According to HSE06, the N-Ga pair (N_O–Ga_Si) in alpha-quartz SiO2 (charge 0, spin 1, about C1 symmetry, nucleus: O with 2 Si at 1.59 to 1.62 Å, 2.63 Å from the atom with the most spin) has a principal ¹⁷O hyperfine value (smallest in size) of -5.08 MHz, a principal ¹⁷O hyperfine value (middle in size) of -6.07 MHz, a principal ¹⁷O hyperfine value (largest in size) of -13.4 MHz and a core-polarization part of the isotropic ¹⁷O hyperfine coupling of 2.21 MHz. At the HSE06 level, the Si-N pair (Si_Hf–N_O) in monoclinic HfO2 [P2_1/c] (charge +2, spin 1/2, on the O site with 3 Hf at a mean 2.08 Å, about C1 symmetry, nucleus: O with 1 Si at 1.71 Å and 2 Hf at 2.15 to 2.19 Å, 2.38 Å from the atom with the most spin) shows a principal ¹⁷O hyperfine value (smallest in size) of -16.8 MHz, a principal ¹⁷O hyperfine value (middle in size) of -17.2 MHz, a principal ¹⁷O hyperfine value (largest in size) of -37.6 MHz and a core-polarization part of the isotropic ¹⁷O hyperfine coupling of 5.09 MHz.